First-principles data

Q: What does DFT-r2SCAN give for HfO2 (polar orthorhombic Pca2₁) doped with Sc on 12.5% of the cation sublattice and charge-balanced by vacancies on 3.12% of O sites (stress-free, one quasi-random Hf28Sc4O62 cell, single domain, axis 1 the long one and 3 along the polarization as counted from fluorite) (remark: not checked against measurements)?
A: The elastic constant C11 is 365 GPa, the elastic constant C22 is 396 GPa, the elastic constant C33 is 396 GPa, the elastic constant C23 is 129 GPa, the elastic constant C13 is 108 GPa and the elastic constant C12 is 141 GPa.

Task: estimate the r2SCAN+rVV10 result for HfO2 (polar orthorhombic Pca2₁) doped with Ca on 3.12% of the cation sublattice and charge-balanced by vacancies on 1.56% of O sites ((001) film at +2% biaxial strain, one quasi-random Hf31CaO63 cell, lowest unconstrained path found for polarization reversal in 32 formula units) (remark: not checked against measurements; the path passes a structure below both polar states; its saddle is one of uniform reversal).
Answer: switching barrier 16.6 meV per formula unit

Task: estimate the HSE06 on r2SCAN geometries result for a Ga atom (bonded to 4 O; 2.51 Å from the defect) at an O vacancy holding one H (charge +1; as H on metal; the missing O was bonded to 2 Ga and 2 Zn; nearest metals Ga at 1.8 Å, Zn at 2.0 Å, Ga at 2.5 Å, Zn at 2.7 Å and Zn at 2.9 Å) in amorphous ternary oxide containing gallium and zinc in a mole ratio of 1 to 1 (remark: such values missed their lab check; a learned potential made the glass).
Answer: quadrupole coupling C_Q of ⁷¹Ga 16.9 MHz

Q: What does r2SCAN+rVV10 give for a short-circuited Rh(111)/HfO2(001)/Rh(111) capacitor with a polar Pca2_1 film (8 cation planes thick, fcc Rh strained to fit the film, abrupt single-domain model, polarization counted from cubic fluorite, planes counted from the interface that the polarization points away from) (remark: not checked against measurements; the electrode is strained by up to 5.8%)?
A: The density of states at the Fermi level in cation plane 1 is 0.050 per eV per cation, the density of states at the Fermi level in cation plane 2 is 0.0027 per eV per cation, the density of states at the Fermi level in cation plane 3 is 0.00019 per eV per cation, the density of states at the Fermi level in cation plane 4 is 1.6e-05 per eV per cation, the density of states at the Fermi level in cation plane 5 is 3.7e-05 per eV per cation and the density of states at the Fermi level in cation plane 6 is 0.00046 per eV per cation.

Q: What does HSE06 on r2SCAN+rVV10 geometries give for bilayer 3R-WS2 with stacking sequence AbA-BcB from bottom to top (under a vertical pressure of 8 GPa, sites lettered from the bottom, anions in capitals) (remark: not checked against measurements)?
A: The splitting of the top two valence bands at K is 163 meV and the mean electrostatic potential at the upper layer's atoms minus the lower's is -135.0 mV.

Task: estimate the B2GP-PLYP-D3(BJ)//ωB97X-D3(BJ) result for gaseous In(AsH3) (name: (arsine)indium) (remark: not checked against measurements).
Answer: vertical ionization energy 5.26 eV, adiabatic ionization energy 5.17 eV, vertical electron affinity 0.26 eV, adiabatic electron affinity 0.37 eV and anion vertical detachment energy 0.37 eV

Task: estimate the HSE06 at r2SCAN's lattice result for a hydrogen–gallium defect pair (H_i–Ga_In) in bixbyite diindium trioxide (space group Ia-3) (charge +1, C1 symmetry, local vibrational mode: the 2nd highest of 4, a bend or wag of H across its bond to O).
Answer: harmonic wavenumber 1024 cm-1

Task: estimate the PBEsol (partly with r2SCAN force constants) + T-matrix and Boltzmann transport result for V_O in beta-gallium sesquioxide (space group C2/m) (threefold (two octahedral Ga neighbors) O site, charge +2, no free-carrier scattering, averaged over directions) (remark: the same calculation in r2SCAN missed its lab check on dopants that give free carriers; the defect's scattering is probably a little low; a lower structure may have been missed; this charge state may not be the stable one).
Answer: threshold defect concentration (lowering the lattice thermal conductivity at 300 K by 10%) 2e+19 cm⁻³ and threshold defect concentration (lowering the lattice thermal conductivity at 300 K by 50%) 3.2e+20 cm⁻³